{"compound": "AlCl3 on dehydrated amorphous SiO2 with strained, exposed Si and 1.4 free OH/nm²", "system": "coverage 0.69 per nm², reacted: split into AlCl2 (on O) and Cl (on Si), 1 Al-Cl bond opened", "method": "RPBE-D3//r²SCAN+rVV10", "remark": "the same calculation in r2SCAN+rVV10 missed its lab check; one small patch, and a learned potential made the glass; counts from the monomer, though the vapour can be largely dimers; the surface is metastable, as it has a lower form; other products may be lower", "reactive adsorption energy relative to the gas-phase molecule (negative = exothermic) [eV]": -2.56}
{"compound": "elementary step TaI2* + * → TaI* + I* on TaSi2(10-12) with Si termination", "method": "optB88-vdW//rev-vdW-DF2", "remark": "this method puts whole depositions too far uphill; the surface itself rearranges", "ΔE of reaction with adsorbates at infinite separation [eV]": -0.10}
{"compound": "an adatom of Pd on free-standing monolayer PdS2 (pentagonal)", "method": "DFT-HSE06", "remark": "a charge is only barely stable; such values missed their lab check", "acceptor ionization energy (0/-1) [eV]": 2.17, "acceptor level (0/-1) below E_c [eV]": 0.02, "absolute (0/-1) transition level (vacuum level = 0) [eV]": -4.03}
{"compound": "amorphous In-Ga-Zn oxide (In:Ga:Zn = 1:2:1)", "system": "O atom (bonded to 1 In and 2 Ga at 1.90 to 2.17 Å), defect-free, quenched sample 1", "method": "LAK on r²SCAN geometries", "remark": "such values missed their lab check; a learned potential made the glass", "¹⁷O NMR quadrupolar coupling parameter C_Q [MHz]": 4.63}